DFT results

K2S2O5(010) slab [P2_1/m, monoclinic], 12.3 Å film | HSE06 | calculated band gap: 4.55 eV
RuGeSi(001) slab [P4/nmm, tetragonal], 10.7 Å film | WC | calculated band gap: 0.00 eV
Sr8Te3SeH8 [C2/m, monoclinic] | BEEF-vdW | calculated band gap: 1.89 eV
rutile molybdenum dioxide(110) slab [P4_2/mnm, tetragonal], 6.9 Å film | SCAN+rVV10 | calculated band gap: 0.00 eV
AlGa3Ti2O10 [Cm, monoclinic] | HSE06 | calculated band gap: 4.75 eV
SnHfSe3 [P2_1/m, monoclinic], 2D sheet, 2 layers | HSE06 | calculated band gap: 0.49 eV
NbCo3, (0001)-oriented film, about 14 Å thick, with Ir for the outermost Co | HSE06 | calculated band gap: 0.00 eV
Pd3AuSb8(0001) slab [R-3, rhombohedral], 11.3 Å film | HSE06 | calculated band gap: 0.00 eV